Computed values

- Ti₃Nb₃Ir₂ (space group Pmm2), neutral v_{Ti} defect (site 2 of 2), cell size N_atoms = 32: r2SCAN+D3(BJ) DOS within ~0.4 eV of E_F 0.843 states/eV per atom
- LaRhGa₅ (space group P4/mmm), neutral Laᵢ defect, cell size N_atoms = 28: r2SCAN+SOC DOS within ~0.4 eV of E_F 0.404 states/eV per atom
- NiCu₂Al₄ (space group I4/mmm), neutral v_{Cu} defect, cell size N_atoms = 28: HSE DOS within ~0.4 eV of E_F 0.202 states/eV per atom
- ZrTiAs₂Se₂ (space group Imm2): N12 DOS within ~0.4 eV of E_F 0.242 states/eV per atom
- Fe₃Ni₂Pd₃ (space group Cmmm): GGA-PBEsol DOS within ~0.4 eV of E_F 0.842 states/eV per atom, spin polarization ratio near the Fermi energy -55.93 %, maximum site-projected spin moment 2.932 Bohr magnetons, MAE (positive for easy axis) 0.003 meV/atom, MCA energy density (+ easy axis, − easy plane) 0.040 MJ/m³, orbital magnetic moment of the most magnetic element 0.056 Bohr magnetons
- Ta₅B₂P (space group Fmmm), Co_{Ta} defect (4-fold site), 1/20 substitution: r2SCAN+rVV10 DOS within ~0.4 eV of E_F 0.269 states/eV per atom, spin polarization ratio near the Fermi energy -4.74 %, net magnetic moment of the simulation cell (spin only) 1.003 Bohr magnetons, maximum site-projected spin moment 1.060 Bohr magnetons
- CaY3Al8 (space group R3m): LDA DOS within ~0.4 eV of E_F 0.543 states/eV per atom
- FeRh2Se4 (space group P-1), Cr substituting for Fe, 1 in 4: HSE (remark: doubtful: the cells may be in different spin or electronic states, so their differences needn't come from the stated change) DOS within ~0.4 eV of E_F 0.169 states/eV per atom, spin polarization ratio near the Fermi energy -29.96 %, net magnetic moment of the simulation cell (spin only) 1.882 Bohr magnetons, maximum site-projected spin moment 3.245 Bohr magnetons
- Ti5V8 (space group R-3m), neutral O interstitial, 52-atom cell: LDA DOS within ~0.4 eV of E_F 1.447 states/eV per atom
- Mn2Pd4InBi (space group C2/m): r²SCAN DOS within ~0.4 eV of E_F 0.375 states/eV per atom, spin polarization ratio near the Fermi energy -13.12 %, maximum site-projected spin moment 4.349 Bohr magnetons
- YbH₂O₂Cl (space group P2₁/m), Hf_{Yb} defect, Hf doping level: 25%: r²SCAN (remark: doubtful) DOS within ~0.4 eV of E_F 1.790 states/eV per atom
- Y₈Sn₅Bi (space group I4̄): SCAN DOS within ~0.4 eV of E_F 0.647 states/eV per atom
- Ca₃Au₄Sn (space group R3̄m), In_{Au} defect (14-fold site), 1/16 substitution: r²SCAN DOS within ~0.4 eV of E_F 0.375 states/eV per atom
- TiAl3 (space group P63/mmc), neutral Ti-on-Al antisite, 48-atom cell: HSE DOS within ~0.4 eV of E_F 0.389 states/eV per atom
- Rh₆SnSb (space group Fm3̄m), In_{Sn} defect, 1/4 substitution: HSE DOS within ~0.4 eV of E_F 0.533 states/eV per atom
- In₃GaP₂Sb₂ (space group R3m), neutral v_{In} defect (next to 4 P), cell size N_atoms = 32: AM05 DOS within ~0.4 eV of E_F 0.267 states/eV per atom